DFT results

Compound & Space group & Method & Remark & Result \\
\hline
La$_4$MgZn$_3$ & Pmmm & r²SCAN & - & reflectance (450 nm) 61 %; reflectance (550 nm) 63 %; reflectance (633 nm) 59 %; reflectance (650 nm) 58 % \\
SrAuZnSn$_2$ & I$\bar{4}$m2 & r²SCAN & - & interband ε2 (3 eV) 14; interband ε2 (5 eV) 4.8 \\
BaCu$_5$AuP$_2$ & P4/mmm & r²SCAN & - & energy of formation -0.41 eV/atom \\
Ce$_4$Mn$_4$O$_{11}$ & Pm & r2SCAN+U & - & calculated least direct gap 0.34 eV \\
SrCa$_4$Cu$_2$N$_4$ & P4/ncc & r²SCAN & - & mean electron mass 0.85 m_e \\
La$_2$PdAu$_3$Sn$_2$ & P3m1 & r²SCAN & - & states at the Fermi level per eV per atom of its element (La 5d) 0.86; states at the Fermi level per eV per atom of its element (La 4f) 0.089; states at the Fermi level per eV per atom of its element (Pd 4d) 0.39; states at the Fermi level per eV per atom of its element (Au 5d) 0.12; states at the Fermi level per eV per atom of its element (Sn 5s) 0.040; states at the Fermi level per eV per atom of its element (Sn 5p) 0.87 \\
Y$_4$HfIn$_5$ & P4/mmm & r²SCAN & elastically unstable & density 7.22 g/cm³ \\
CrVO2Cl2 & Pmm2 & HSE06 & - & calculated band gap 3.01 eV \\